1. amorphous Ti0.7Si0.3O1.45N0.36 on Si: r2SCAN (remark: a learned potential made the glass; this method failed its lab check) dielectric film density 2.991 g/cm³, ion-clamped dielectric constant of the insulator 4.228
2. amorphous BaO on monolayer WS2: r2SCAN (remark: a learned potential made the glass; this method failed its lab check) dielectric film density 5.281 g/cm³, ion-clamped dielectric constant of the insulator 3.736
3. a-Sr₀.₈Hf₀.₂O₁.₂/4H-SiC: r2SCAN (remark: a learned potential made the glass) dielectric film density 5.081 g/cm³, ion-clamped dielectric constant of the insulator 3.273
4. amorphous Ca0.7Nb0.3O1.45 on InGaP2: r2SCAN (remark: a learned potential made the glass; this method failed its lab check) dielectric film density 3.443 g/cm³, ion-clamped dielectric constant of the insulator 3.365
5. a-AlO₁.₀₉N₀.₂₇/SiGe: r2SCAN (remark: a learned potential made the glass; this method failed its lab check) dielectric film density 2.942 g/cm³, ion-clamped dielectric constant of the insulator 2.980
6. a-Sc₀.₈Hf₀.₂O₁.₆/GaN: r2SCAN (remark: a learned potential made the glass) dielectric film density 5.006 g/cm³, ion-clamped dielectric constant of the insulator 4.241
7. a-Ti₀.₇Ge₀.₃O₂/InGaP₂: r2SCAN (remark: a learned potential made the glass; this method failed its lab check) dielectric film density 3.131 g/cm³, ion-clamped dielectric constant of the insulator 3.585
8. a-Al₀.₈Si₀.₂O₁.₆/SiGe: r2SCAN (remark: a learned potential made the glass; this method failed its lab check) dielectric film density 2.727 g/cm³, ion-clamped dielectric constant of the insulator 2.516
9. a-Al₀.₉Y₀.₁O₁.₅/4H-SiC: r2SCAN (remark: a learned potential made the glass) dielectric film density 3.251 g/cm³, ion-clamped dielectric constant of the insulator 2.806
10. a-Al₀.₆Ba₀.₄O₁.₃/Si: r2SCAN (remark: a learned potential made the glass; this method failed its lab check) dielectric film density 4.003 g/cm³, ion-clamped dielectric constant of the insulator 2.868
11. amorphous Sc0.9Ta0.1O1.6 on InGaAs2: r2SCAN (remark: a learned potential made the glass; this method failed its lab check) dielectric film density 4.354 g/cm³, ion-clamped dielectric constant of the insulator 4.284
12. amorphous Al0.8La0.2O1.09N0.27 on 4H-SiC: r2SCAN (remark: a learned potential made the glass) dielectric film density 3.785 g/cm³, ion-clamped dielectric constant of the insulator 3.326